Formula  Space group  Method  Result
hexagonal CrNbSe4  P-6m2  r2SCAN+rVV10  electrons per atom (filled shells, Cr 3d) 4.9; band centre from the Fermi level (filled shells, Cr 3d) -2.19 eV; electrons per atom (filled shells, Nb 4d) 4.1; electrons per atom (filled shells, Se 4p) 4.3; band centre from the Fermi level (filled shells, Se 4p) -2.84 eV
orthorhombic Sc3HfSi8  Pmm2  DFT (r2SCAN)  electrons per atom (filled shells, Sc 3d) 2.1; band centre from the Fermi level (filled shells, Sc 3d) -2.09 eV; electrons per atom (filled shells, Hf 5d) 3.4; band centre from the Fermi level (filled shells, Hf 5d) -2.92 eV; electrons per atom (filled shells, Si 3p) 2.8; band centre from the Fermi level (filled shells, Si 3p) -3.43 eV
monoclinic Hf3CoGe3  C2/m  DFT (r2SCAN)  electrons per atom (filled shells, Hf 5d) 3.1; band centre from the Fermi level (filled shells, Hf 5d) -2.64 eV; electrons per atom (filled shells, Co 3d) 8.0; band centre from the Fermi level (filled shells, Co 3d) -1.87 eV; electrons per atom (filled shells, Ge 4s) 1.3; band centre from the Fermi level (filled shells, Ge 4s) -9.59 eV
Nb2Cr4Ge3C3  C2/c  DFT (r2SCAN)  electrons per atom (filled shells, Nb 4d) 4.1; band centre from the Fermi level (filled shells, Nb 4d) -3.75 eV; electrons per atom (filled shells, Cr 3d) 5.1; band centre from the Fermi level (filled shells, Cr 3d) -2.74 eV; electrons per atom (filled shells, Ge 4s) 1.4; band centre from the Fermi level (filled shells, Ge 4s) -9.23 eV